DFT results

## barium platinum sulfide BaPtS₃ (space group P6₃/mmc)
r2SCAN results
atomic volume: 23.8 Å3/atom

## Mg15Bi (space group P-6m2)
r2SCAN results
atomic volume: 23.0 Å3/atom

## Sr3Cu2Ga4 (space group C2/m)
r2SCAN results
atomic volume: 23.8 Å3/atom

## KBi₃O₄Br₂ (space group Amm2)
r2SCAN results
atomic volume: 20.8 Å3/atom

## manganese iron antimonide Mn₄Fe₂Sb₃ (space group P4̄m2)
r2SCAN results
atomic volume: 17.9 Å3/atom

## cesium manganese iodide Cs₂MnI₅ (space group P4/mmm)
r²SCAN+U+rVV10 results
atomic volume: 45.4 Å3/atom

## ordered Hf₀.₅Ti₀.₅S₂ (space group C2/m)
r²SCAN+rVV10 results
atomic volume: 20.9 Å3/atom

## Mg₈GaAl₂ intermetallic (space group Immm)
r2SCAN results
atomic volume: 20.9 Å3/atom